Simulation summary

PBEsol predicts that Si: silicon with 3 As added and 2 Si removed, in charge state +2, structure e4be3a has an energy relative to the initial configuration of -0.89 eV.